Crystal & Case & Functional & Remark & Ionization potential [eV] \\
\hline
ordered InTe0.25Se0.25S0.5 & sheet, +2% in-plane uniaxial strain perpendicular to the shortest lattice vector, other dimensions fixed & HSE06@PBE & doubtful & 6.33 \\
PtSSe & sheet, isotropic in-plane strain of -0.8% & MS2 & doubtful & 5.82 \\
TiPt2S2Se4 & sheet, ε = +2% along the shortest lattice translation, zero transverse strain & GGA-PBE & doubtful & 5.64 \\
ordered W0.5Mo0.5S2 & sheet, +1.5% in-plane uniaxial strain perpendicular to the shortest lattice vector & GGA-PBE & - & 5.80 \\
MoSe2 & sheet, -1.2% in-plane uniaxial strain perpendicular to the shortest lattice vector & DFT-LDA & - & 5.37 \\
TiSn2S6 & sheet & HSE03 & - & 6.92 \\
CoCl2 & sheet, +0.5% in-plane uniaxial strain perpendicular to the shortest lattice vector & GGA-PBE & - & 6.28 \\
InTe & sheet & GGA-PBEsol & - & 5.45 \\
WTeSe & sheet, +1.5% biaxial strain in its plane & HSE03 & - & 5.09 \\
Al4TeSe2S & sheet, +4% uniaxial strain in its plane, at right angles to a shortest lattice vector & PBE+D3(BJ) & doubtful & 5.30 \\
TiMo3S6Se2 & sheet, isotropic in-plane strain of +3% & GGA-PBEsol & doubtful & 5.94 \\
WSe2 & sheet, isotropic in-plane strain of +1% & r2SCAN meta-GGA & - & 5.39 \\